BEEF-vdW predicts that monoclinic BiIn$_{2}$SbS$_{4}$ (P2/m) has a density of states within about 0.4 eV of the Fermi level of 0.167 states/eV per atom.
LDA predicts that the neutral N$_\text{i}$ defect in rhombohedral Sn$_{2}$AgTeSe$_{3}$ (R$\bar{3}$m) (28-atom cell) has a density of states within about 0.4 eV of the Fermi level of 0.296 states/eV per atom.
r²SCAN+SOC gives the Ga$_\text{Tl}$ defect in trigonal TlPdYb (P31m) (1 in 9) a density of states within about 0.4 eV of the Fermi level of 3.324 states/eV per atom.
MS0 predicts that the neutral V$_\text{Ta}$ defect (site 3 of 3) in monoclinic NbTa$_{3}$TiC$_{5}$ (Cm) (30-atom cell) has a density of states within about 0.4 eV of the Fermi level of 0.250 states/eV per atom.
GGA-PBEsol predicts that the neutral V$_\text{Ag}$ defect (site 3 of 3) in monoclinic InAg$_{3}$ (C2/m) (32-atom cell) has a density of states within about 0.4 eV of the Fermi level of 0.315 states/eV per atom.
r²SCAN predicts that monoclinic Sn$_{4}$S$_{3}$Se$_{2}$Te$_{3}$ (Cm) has a density of states within about 0.4 eV of the Fermi level of 0.176 states/eV per atom.
r²SCAN predicts that orthorhombic Fe$_{2}$Cu$_{2}$Ba$_{3}$O$_{5}$Se$_{2}$ (Fmmm) (remark: not the ground state; doubtful: the run may have ended in a false, metastable or unconverged electronic or spin state) has a density of states within about 0.4 eV of the Fermi level of 0.286 states/eV per atom, a spin polarisation near the Fermi level of -47.79 % and a largest spin moment on one atom of 3.853 μB.
TASK gives the Cl$_\text{S}$ defect (site 5 of 7) in monoclinic W$_{3}$TaS$_{7}$Se (Pm) (1 in 28) a density of states within about 0.4 eV of the Fermi level of 0.173 states/eV per atom.
r²SCAN gives the neutral v$_\text{Ti}$ defect (site 3 of 4) in orthorhombic V$_{3}$TaTi$_{4}$Si$_{8}$ (Pmm2) (32-atom cell) a density of states within about 0.4 eV of the Fermi level of 0.595 states/eV per atom.
r²SCAN gives Ir substituting for Ru in Sc4Ru2PdGa (R-3m) (1 in 8) a density of states within about 0.4 eV of the Fermi level of 0.469 states/eV per atom.
r²SCAN-L predicts that the neutral V$_\text{Pt}$ defect (site 4 of 4) in tetragonal GaPt$_{9}$Mg$_{2}$ (P4/mmm) (24-atom cell) has a density of states within about 0.4 eV of the Fermi level of 0.701 states/eV per atom.
WC predicts that a neutral O interstitial in Ca2Au3Ga4Al (P-4m2) (30-atom cell) has a density of states within about 0.4 eV of the Fermi level of 0.397 states/eV per atom.
rVV10 predicts that Cd substituting for Sn (site 1 of 3) in CaNb6Sn6 (P6/mmm) (1 in 12) has a density of states within about 0.4 eV of the Fermi level of 0.638 states/eV per atom.
HSE predicts that a neutral Zn interstitial in Ag6ZnGa (P4/mmm) (32-atom cell) has a density of states within about 0.4 eV of the Fermi level of 0.238 states/eV per atom.
GGA-PBEsol gives the neutral H$_\text{i}$ defect in rhombohedral AlTa$_{2}$C (R3m) (28-atom cell) a density of states within about 0.4 eV of the Fermi level of 0.309 states/eV per atom.
HISS gives a neutral Mn interstitial in La2Zn3MnGe4 (P-4m2) (30-atom cell) a density of states within about 0.4 eV of the Fermi level of 0.221 states/eV per atom, a spin polarisation near the Fermi level of -36.28 %, a net spin moment of the cell of 14.86 μB and a largest spin moment on one atom of 4.302 μB.
r²SCAN+rVV10 gives orthorhombic InSb (Cmcm) a density of states within about 0.4 eV of the Fermi level of 0.376 states/eV per atom.
HSE gives the neutral V$_\text{La}$ defect in cubic Cu$_{4}$PtLa (F$\bar{4}$3m) (24-atom cell) a density of states within about 0.4 eV of the Fermi level of 0.336 states/eV per atom.
r²SCAN+SOC predicts that the I$_\text{Se}$ defect (site 2 of 2) in triclinic Y$_{6}$Ge$_{2}$SbSe$_{3}$ (P$\bar{1}$) (1 in 12) has a density of states within about 0.4 eV of the Fermi level of 0.231 states/eV per atom.
mBEEF predicts that a neutral Rh-on-W antisite in WRh7 (Fm-3m) (32-atom cell) has a density of states within about 0.4 eV of the Fermi level of 1.097 states/eV per atom.
HISS predicts that the neutral Mg$_\text{i}$ defect in tetragonal AlZn$_{2}$MgCa (I$\bar{4}$m2) (25-atom cell) has a density of states within about 0.4 eV of the Fermi level of 0.348 states/eV per atom.
r²SCAN predicts that monoclinic Ga$_{4}$In$_{3}$TlC$_{6}$ (Pm) has a density of states within about 0.4 eV of the Fermi level of 0.059 states/eV per atom.
MS1 gives the neutral V$_\text{Al}$ defect (4-fold site) in monoclinic Al$_{2}$In$_{4}$N$_{5}$As (Cm) (36-atom cell) a density of states within about 0.4 eV of the Fermi level of 0.151 states/eV per atom.
optPBE-vdW predicts that the neutral V$_\text{Pd}$ defect (next to 4 Au, 4 Pd and 4 Sn) in tetragonal SnAuPd$_{2}$ (P4/mmm) (32-atom cell) has a density of states within about 0.4 eV of the Fermi level of 0.502 states/eV per atom.
GGA-PBEsol predicts that the neutral V$_\text{La}$ defect (next to 6 Te) in cubic La$_{4}$PoTe$_{3}$ (Pm$\bar{3}$m) (32-atom cell) has a density of states within about 0.4 eV of the Fermi level of 0.660 states/eV per atom.
r²SCAN+SOC gives the Ta$_\text{Nb}$ defect in rhombohedral NbZr$_{3}$N$_{4}$ (R$\bar{3}$m) (1 in 4) a density of states within about 0.4 eV of the Fermi level of 0.352 states/eV per atom.
TM gives a neutral Si vacancy in Pd5Si (Cmcm) (36-atom cell) a density of states within about 0.4 eV of the Fermi level of 0.805 states/eV per atom.
GGA-PBEsol predicts that the N$_\text{O}$ defect in rhombohedral Zr$_{3}$HfO (R$\bar{3}$m) (1 in 7) has a density of states within about 0.4 eV of the Fermi level of 0.811 states/eV per atom.
r²SCAN+D3(BJ) predicts that the Al$_\text{Sn}$ defect in hexagonal Sn$_{2}$ReMoS$_{8}$ (P$\bar{6}$m2) (25% Al) has a density of states within about 0.4 eV of the Fermi level of 0.306 states/eV per atom.
r²SCAN+SOC gives trigonal In$_{3}$La$_{9}$C$_{2}$ (P$\bar{3}$m1) a density of states within about 0.4 eV of the Fermi level of 0.756 states/eV per atom.
r²SCAN predicts that orthorhombic RhIrLaAs$_{2}$ (Cmme) has a density of states within about 0.4 eV of the Fermi level of 0.571 states/eV per atom.
HSE gives the P$_\text{C}$ defect (site 1 of 2) in AlNb$_{4}$C$_{3}$ MAX phase (4.17% P) a density of states within about 0.4 eV of the Fermi level of 0.267 states/eV per atom.